Calculated properties

Ca2Ni3RhSn4 (P-4m2) / r2SCAN / net magnetic moment μ: 0.04 μB per atom
Sr2LaAl2Sb4 (C2/m) / r2SCAN+rVV10 / formation energy from the elements: -0.85 eV atom⁻¹
Ba2AuGe3 (Fmmm) / r2SCAN / σ_abs/V for a small spherical nanoparticle in water at λ = 400–700 nm: 13 μm²/μm³ / σ_abs/V for a small spherical nanoparticle in water at λ = 700–1350 nm: 6.0 μm²/μm³
ZrNiIrAl (F-43m) / r2SCAN / shortest Ni–Al bond length: 2.70 angstrom / shortest Zr–Ir bond length: 2.70 angstrom / shortest Zr–Ni bond length: 2.70 angstrom
La6Si2Te3Se (C2/m) / r2SCAN+rVV10 / Re εr at 633 nm wavelength: 5.4 / absorptive part ε2 of the complex permittivity for 633 nm light: 6.4
La2Au3ZnSn4 (P-4m2) / r2SCAN / Re εr at 633 nm wavelength: 0.51 / absorptive part ε2 of the complex permittivity for 633 nm light: 25
SrCuTeO6 (P312) / r2SCAN shifted to the HSE06 gap / index of refraction at 589 nm for light polarized perpendicular to the c-axis: 3.19 / refractive index for 589 nm light polarised parallel to the c-axis: 2.35
KCuMgSe2 (P2/c) / r2SCAN+rVV10 / electron effective mass m*: 0.55 m0
Zr6P2O (C2/m) / r2SCAN / σ_abs/V for a small spherical nanoparticle in water at λ = 400–700 nm: 15 μm²/μm³ / σ_abs/V for a small spherical nanoparticle in water at λ = 700–1350 nm: 5.0 μm²/μm³
silicon(IV) oxide (C222) / r2SCAN / bulk modulus B: 21 GPa [expt.: SiO2 (amorphous, silica glass): bulk modulus 37 GPa]
SrBi2InO6 (R3) / r2SCAN / In quadrupolar coupling constant CQ (absolute value): 73.3 MHz / highest In NQR frequency: 12.2 MHz
Au5Zn2Al (Pbam) / r2SCAN / Vzz(Zn): 1.68 ×10²¹ V/m² / asymmetry parameter of the electric field gradient at Zn: 0.30 / Zn quadrupolar coupling constant CQ (absolute value): 4.95 MHz / highest Zn NQR frequency: 1.46 MHz / Vzz(Al): 1.37 ×10²¹ V/m² / asymmetry parameter of the electric field gradient at Al: 0.02